Computed values

EuRhPt (space group Imma)
functional: DFT-r2SCAN
formation enthalpy: -0.8 eV per atom

Ra2GdWO6 (space group Cmc2_1, #36)
functional: r2SCAN+U
formation enthalpy: -3.0 eV per atom

PbCrO3 (space group Fd-3m, #227)
functional: DFT-r2SCAN
formation enthalpy: -1.7 eV per atom

NaPt2PbSb (space group P4/nmm, #129)
functional: DFT-r2SCAN
formation enthalpy: -0.4 eV per atom

Ag3BaTa3O10 (space group Fmm2, #42)
functional: DFT-PBE
formation enthalpy: -2.1 eV per atom

Lu(NO2)2Cl (space group Pmc21), no spin
functional: DFT-r2SCAN
formation enthalpy: -1.2 eV per atom

Ba2Mn3As3F (space group R-3m, #166)
functional: r2SCAN+rVV10
formation enthalpy: -1.4 eV per atom

CsICl (space group I4/mmm, #139)
functional: r2SCAN+rVV10
formation enthalpy: -1.6 eV per atom

CoB (space group Pnma)
functional: DFT-PBE
formation enthalpy: -0.1 eV per atom

K9Pb (space group P6_3/m, #176)
functional: DFT-r2SCAN
formation enthalpy: 0.0 eV per atom

AgCO3 (space group C2/m)
functional: optB86b-vdW
formation enthalpy: -0.8 eV per atom

SrMn3CuAs3 (space group Pmm2, #25)
functional: DFT-r2SCAN
formation enthalpy: -0.6 eV per atom

LaCe3N (space group Pm-3m, #221)
functional: DFT-PBE
formation enthalpy: -0.5 eV per atom

LaPd3Al2 (space group P6/mmm, #191)
functional: DFT-r2SCAN
formation enthalpy: -0.9 eV per atom

Li2BO2 (space group C2/m)
functional: DFT-HSE06
formation enthalpy: -2.1 eV per atom

RbNaSe (space group Pnma)
functional: r2SCAN+rVV10
formation enthalpy: -1.3 eV per atom

Li2BO2F (space group Pmc2_1, #26)
functional: DFT-r2SCAN
formation enthalpy: -2.7 eV per atom

ordered Na0.5Li0.5ReO4 (space group C2, #5)
functional: DFT-r2SCAN
formation enthalpy: -2.0 eV per atom

AgYCdTe3 (space group R3m, #160)
functional: r2SCAN+rVV10
formation enthalpy: -0.9 eV per atom

K4(B3H8)2(B12H12) (space group C2/m, #12)
functional: DFT-r2SCAN
formation enthalpy: -0.3 eV per atom

GeTe2 (space group I-42d, #122)
functional: HSEsol
formation enthalpy: 0.0 eV per atom

BaAgZnSb2 (space group P4/nmm)
functional: DFT-r2SCAN
formation enthalpy: -0.5 eV per atom

A15 Mo3Ge (space group Pm-3n, #223)
functional: DFT-r2SCAN
formation enthalpy: -0.2 eV per atom
expt.: formation enthalpy = -21 kJ/mol

CsPrTe2 (space group R-3m, #166)
functional: DFT-PBE
formation enthalpy: -1.4 eV per atom

Cu2NiO3 (space group C2/c, #15)
functional: DFT-r2SCAN
formation enthalpy: -0.9 eV per atom

Ga2Te5 (space group I4/m, #87)
functional: r2SCAN+rVV10
formation enthalpy: -0.3 eV per atom

Cs2Mn4SnAs2 (space group I4/mmm)
functional: r2SCAN+rVV10
formation enthalpy: -0.4 eV per atom

Zr2AgAl3 (space group P6_3/mmc, #194)
functional: DFT-r2SCAN
formation enthalpy: -0.5 eV per atom

FeTiSiO5 (space group Cc, #9)
functional: DFT-PBEsol
formation enthalpy: -2.4 eV per atom

Y3NF6 (space group Fd-3m, #227)
functional: DFT-r2SCAN
formation enthalpy: -3.9 eV per atom

Cs2RbMnO4 (space group P2_1/m, #11)
functional: r2SCAN+U
formation enthalpy: -1.8 eV per atom

TaVNi2B6 (space group Amm2)
functional: DFT-r2SCAN
formation enthalpy: -0.3 eV per atom